Calculated properties

KLu2FeO6 in R-3, No. 148 by GGA-PBEsol → hole mass (harmonic mean over directions) 2.452 m_e, shear modulus (Hill average) 45.83 GPa, Young's modulus (Hill average) 115.9 GPa, elastic constant C11 184.3 GPa, elastic constant C12 69.75 GPa, elastic constant C13 23.15 GPa
HfGeO4 (hafnium germanate) in C2/m, No. 12 by GGA-PBEsol (remark: doubtful) → hole mass (harmonic mean over directions) 2.240 m_e